DFT results

Ruddlesden-Popper Sr₄Fe₃O₁₀ by DFT (r2SCAN) (remark: the magnetic order is undecided) -> largest atomic moment 3.28 μB, magnetisation 0.67 T, size of the spin polarisation at Fermi level 41 %, lead of parallel spins over the best other order 1 meV per magnetic atom
KBBr₃ (P2₁/c) by hybrid DFT (HSE06) -> calculated least direct gap 5.78 eV
MgNi₄As₂ (P4₂/mnm), (111) facet, without spin polarization by DFT (r2SCAN) -> work function 4.6 eV
FeIr3 (Pm-3m), (110) surface by DFT (r2SCAN) -> work function 4.8 eV
Sr₈Bi₄O₁₇ (Cm) by G0W0 from r²SCAN -> least direct gap by G0W0 from r2SCAN 2.56 eV, excess of the least direct gap over the band gap by G0W0 from r2SCAN 0.21 eV
Mn2FeSbO6 (Pc) by hybrid DFT (HSE06) -> calculated least direct gap 2.61 eV
LiNi3AlO5 (Cm), (201) surface by r²SCAN+U (remark: may be polar) -> surface energy 1.3 J/m²
K₃B₆O₁₀Br (R3m) by r²SCAN+rVV10 -> calculated band gap 5.9 eV
LiCaPO₄ (Cmcm) by DFT (r2SCAN) -> formation energy -2.9 eV per atom
La₆TcO₁₂ (R3̄) by DFT (r2SCAN) -> density 6.15 g/cm³, energy above competing phases 6 meV/atom, cohesive energy 6.64 eV/atom
NaCl-type BaS by diffusion Monte Carlo on cohesion (with LDA's fixed nodes) -> cohesive energy by diffusion Monte Carlo 4.86 eV per atom; vs measured: cohesive energy 918 kJ/mol (heats of formation)
RbK₂(CO₃)F (C2) by hybrid DFT (HSE06) -> calculated band gap 5.7 eV
In₂Sn₃S₇ (P2₁/m) by hybrid DFT (HSE06) -> formation energy -0.5 eV per atom
KAgF4 (I4/mcm) by hybrid DFT (HSE06) -> calculated least direct gap 3.98 eV
Ce2Ru2Tl (Cmmm) by DFT (r2SCAN) -> bulk modulus 97 GPa
Sc₆Rh₇Al₁₆ (Fm3̄m) by anisotropic Eliashberg theory in PBEsol -> superconducting temperature by anisotropic Eliashberg theory 4.9 K
Fe₁₃Ge₂ (P1̄), (012) facet by DFT (r2SCAN) -> work function 4.3 eV
Al₂VO₅ (C2/c), start: HSE06 by G0W0 from HSE06 -> band gap by G0W0 from HSE06 3.77 eV, least direct gap within one spin by G0W0 from HSE06 3.84 eV, splitting of the conduction edge between the spins by G0W0 from HSE06 0.00 eV, splitting of the valence edge between the spins by G0W0 from HSE06 0.00 eV
Ba₃SrN₂F₂ (Cm) by AFQMC on the volume (with the RPA's size correction) -> volume by AFQMC 21.66 Å³ per atom, correction by AFQMC to the volume -0.9 %, bulk modulus by AFQMC 51 GPa
Ti4VGe3 (P-31m), (11-22) surface by DFT (r2SCAN) -> surface energy 1.9 J/m²
LiTcO₄ (I4̄) by r²SCAN+rVV10 -> magnetic moment 0.0 μB per atom
SrAs₂S₄ (P1) by DFT (r2SCAN) -> bulk modulus 22 GPa
PaN (Fm-3m), (100) surface by DFT (r2SCAN) -> surface energy 1.9 J/m²
K2NiF4-type K₂CoF₄, double counting: following, kelvin: 600 by r²SCAN+DMFT at 600 K, paramagnetic -> paramagnet's largest lasting local moment along one axis by DMFT 2.93 μB, largest instantaneous local moment along one axis by DMFT 2.94 μB
Ba₂SnSe₃F₂ (Pnma) by r²SCAN+rVV10 -> magnetic moment 0.0 μB per atom
CaZrGeO₅ (P1̄) by G0W0 from r²SCAN -> calculated excess of the least direct gap over the band gap by G0W0, before the exciton 0.06 eV
ZrWO₄ (I4₁/amd) by DFT (r2SCAN) -> volume 11 Å³ per atom
Ti3H2 (Immm) by DFT (r2SCAN) -> shear modulus 44 GPa, Young's modulus 118 GPa
LiCdFeF₆ (P3̄1c) by the RPA on the spins' coupling (on r²SCAN+U's orbitals) (remark: too small to rank the orders) -> lead of parallel spins by the RPA 0.0 meV per magnetic atom
FeB-type ThSi, (010) facet by DFT-PBEsol -> surface energy 1.3 J/m²
FeNbO₄ (I4₁md) by r²SCAN+U -> magnetic moment 0.0 μB per atom
LaPdCuSi₂ (I4̄m2), (112) facet by DFT (r2SCAN) -> work function 3.9 eV